Simulation summary

Calculations on the neutral cadmium vacancy (site 5 of 5) in MgCd5Se2Te4 (P3m1) (cell size N_atoms = 36) with r2SCAN+D3(BJ)-ATM (remark: doubtful: the moment doesn't fit the electron count, so bands are partly filled on this k-mesh) yield a calculated largest E_g near the Fermi energy of 1.191 eV and a calculated E_gap (HOMO-LUMO) of 0.000 eV.
With HSE06, we obtain for the (100) surface of Rh2AgGa2 (P4/mbm) (3.5 Å film) (remark: doubtful: it includes the strain energy of another functional's geometry) a surface energy σ of 1.62 J m-2.
With r2SCAN, we obtain for a (010)-oriented TiCo surface (Pnma) (6.1 Å thick film) an average distance from each atom to its closest neighbor of 2.366 angstrom, a geometric slab thickness excluding atomic radii of 3.980 angstrom and a shortest interatomic contact of 2.345 angstrom.
With PBEsol, we obtain for a (001)-oriented Pt8Te surface (I4/mmm) (7.9 Å thick film) a surface energy σ of 1.80 J m-2.
Calculations on I substituting for Te in rock-salt SnTe (Fm-3m) (1 in 16) with SCAN+rVV10 (remark: doubtful: it includes the strain energy of another functional's geometry) yield a substitution energy E_sub of 0.31 eV.
With PBEsol, we obtain for the neutral selenium vacancy (next to 6 In) in In5GaTe4Se2 (P3m1) (cell size N_atoms = 36) a mean density of states in a window of roughly ±0.4 eV centred on E_F of 0.351 states/eV per atom.
With r2SCAN, we obtain for a (11-20)-oriented CoAg3Cu2 surface (P3m1) (4.1 Å thick film) (remark: doubtful) a mean density of states in a window of roughly ±0.2 eV centred on E_F of 0.369 states/eV per atom.
With PET-OMat-S (machine-learned potential), we obtain for nitrogen at the sulfur position in pyrite-type RuS2 (Pa-3) (1 out of 16) a substitution energy E_sub of 2.41 eV.
With PBEsol, we obtain for a (100) film of NbPt6Ni2 (~11 Å thick, indexed on the ordered crystal's axes) an a of 3.826 angstrom, a lattice parameter b of 6.101 angstrom, an average distance from each atom to its closest neighbor of 2.604 angstrom and an out-of-plane distance between the outermost atoms of 9.882 angstrom.
Calculations on SrAg2GaSn (Imm2) with HSE06 yield a calculated energy gap of 0.00 eV.
With SOGGA, we obtain for Ca5Ag4Zn (P4/mmm) (remark: doubtful: it includes the strain energy of another functional's geometry) a formation energy from the elements of -0.21 eV/atom.
With PBEsol, we obtain for a neutral Y vacancy (site 2 of 2) in Y3AgGa12 (P4/mmm) (32-atom cell) a mean density of states in a window of roughly ±0.4 eV centred on E_F of 0.380 states/eV per atom.
Calculations on cadmium at the silicon position in A15 Nb3Si (1 out of 8) with PBEsol yield a mean density of states in a window of roughly ±0.4 eV centred on E_F of 1.071 states/eV per atom.
With r2SCAN, we obtain for Ta2NbVW2Mo2 (Cmcm) a crystallographic density D_x of 13.63 g/cm3, an average distance from each atom to its closest neighbor of 2.746 angstrom, an a of 6.380 angstrom, a lattice parameter b of 12.76 angstrom, a c-axis lattice parameter of 6.377 angstrom and a mean separation ⟨d⟩ between niobium and its 8 closest neighbors of 2.750 angstrom.
With r2SCAN+D3(BJ), we obtain for MgCd2ZnO4 (Cm) a formation energy from the elements of -1.69 eV/atom.
Calculations on Pb2Sn6Se5S3 (Cm) with r2SCAN+rVV10 yield an average nearest-neighbor distance for sulfur atoms of 2.630 angstrom and an average nearest-neighbor distance for selenium atoms of 2.727 angstrom.
With optB88-vdW, we obtain for a (110) film of Sr2Ni3 (ca. 9 Å thick) an electron work function of 2.92 eV.
With PBEsol, we obtain for a (100)-oriented YMnFeGe2 surface (I-4m2) (3.9 Å thick film) a mean density of states in a window of roughly ±0.2 eV centred on E_F of 0.859 states/eV per atom, a spin polarization around the Fermi energy of -32.64 % and a maximum site-projected spin moment of 3.065 μB.
With PBEsol, we obtain for a (100)-oriented Ba2CoB2O6 surface (C2/m) (4.2 Å thick film) (remark: not the ground state) a net magnetic moment μ of 0.27 μB/atom.
Calculations on neutral antisite copper on the tin sublattice (site 2 of 2) in Au4CuSn3 (P-6m2) (cell size N_atoms = 32) with rev-vdW-DF2 yield a mean density of states in a window of roughly ±0.4 eV centred on E_F of 0.412 states/eV per atom.
With HSE06, we obtain for a (11-20)-oriented TiCu2Al4 surface (R3m) (5.6 Å thick film) (remark: doubtful: it includes the strain energy of another functional's geometry) a surface energy σ of 1.23 J m-2.
With BEEF-vdW, we obtain for a (0001)-oriented MgAg3 surface (P63/mmc) (7.1 Å thick film) an electron work function of 4.38 eV.
With r2SCAN, we obtain for Rb3NaAu2BiSb (Pm) an atomic volume of 35.8 Å³ per atom.
Calculations on a (110)-oriented SrCaHgAs2 surface (Cmc21) (12.7 Å thick film) with HSE12s yield a VBM depth below vacuum of 3.38 eV.
Calculations on a neutral P vacancy in ZrFe4P2 (P42/mnm) (28-atom cell, from the pure elements) with r2SCAN yield a formation energy of 3.32 eV.
With r2SCAN, we obtain for a (101)-oriented CuAl2-type Cr2B surface (9.8 Å thick film) an electron work function of 4.27 eV. In the lab, Cr2B (phase not stated) shows a work function of 2.58 eV (298 K).
With optB88-vdW, we obtain for Y2VIr3 (R-3m) a mean density of states in a window of roughly ±0.4 eV centred on E_F of 0.591 states/eV per atom.
Calculations on RbTlS (R3m) with DD-r2SCANH yield a calculated largest E_g near the Fermi energy of 2.852 eV and a calculated E_gap (HOMO-LUMO) of 2.852 eV.
Calculations on Ga7Te10 (R32) with PBEsol yield a calculated largest E_g near the Fermi energy of 0.813 eV and a calculated E_gap (HOMO-LUMO) of 0.813 eV.
With r2SCAN, we obtain for a (100)-oriented trirutile WV2O6 surface (7.0 Å thick film) (remark: doubtful: the run may have ended in a false, metastable or unconverged electronic or spin state) a mean density of states in a window of roughly ±0.2 eV centred on E_F of 0.213 states/eV per atom, a spin polarization around the Fermi energy of 99.72 % and a maximum site-projected spin moment of 1.636 μB.
Calculations on a (100)-oriented Sc4GeO8 surface (C2/m) (10.1 Å thick film) with HSE06 yield a calculated energy gap of 5.69 eV.
Calculations on Ag4Hf2S4TeSe (Cm) with LDA (remark: doubtful: it includes the strain energy of another functional's geometry) yield a mixing energy relative to Ag2HfS2Se and Ag2HfS2Te in the C2/m structure of 7.100 meV/atom.